Calculated properties

r2SCAN run on ZrPdAg in #194 finished: formation energy = -0.43 eV per atom
HSE12s run on BaB6 in Pm-3m, (311) surface, 3.8 Å film (remark: doubtful: it includes the strain energy of another functional's geometry) finished: surface energy = 2.06 J/m²
HSE06 run on Hf3ZnGa3 in #12 (remark: doubtful: it includes the strain energy of another functional's geometry) finished: formation energy = -0.51 eV per atom
PET-OMat-S (machine-learned potential) run on Co2NiPd2Pt5Cu6 in #1 finished: transverse speed of sound in a polycrystal = 2.053 km/s, elastic Debye temperature = 289.5 K
PBEsol run on K3AlO3 in #12, neutral aluminum vacancy, 28 atoms/cell finished: calculated widest gap near the Fermi level = 2.948 eV, calculated gap between filled and empty levels = 0.000 eV
LDA run on LaCoPO(100) in #129, 3.9-Å-thick slab finished: net magnetic moment = 0.00 μB per atom
r2SCAN run on Sc2CrIr5B2 in #127, oxygen substitutional on boron, substitution level 1/8 finished: density of states within about 0.4 eV of the Fermi level = 0.411 states/eV per atom, spin polarisation near the Fermi level = 38.84 %, net spin moment of the cell = 9.538 μB, largest spin moment on one atom = 2.605 μB
PBEsol run on BaSiTe3 in P-1, (001) surface, 7.9 Å film finished: electron affinity = 3.82 eV
PBEsol run on Na3Sn2F6Cl in #167, lead substitutional on tin, substitution level 1/4 finished: substitution energy = 0.19 eV
SevenNet-0 (machine-learned potential) run on ZrTaAlC in #44 finished: transverse speed of sound in a polycrystal = 2.493 km/s, elastic Debye temperature = 329.9 K
PBEsol+DMFT run on SrNi6P2 in #123, neutral nickel vacancy (12-fold site), 36 atoms/cell finished: largest lasting moment of a d shell in the paramagnet = 0.446 μB, largest instantaneous moment of a d shell = 1.047 μB
PBEsol run on HfAs in R3m, neutral As vacancy (site 2 of 2), 28-atom cell finished: density of states within about 0.4 eV of the Fermi level = 0.356 states/eV per atom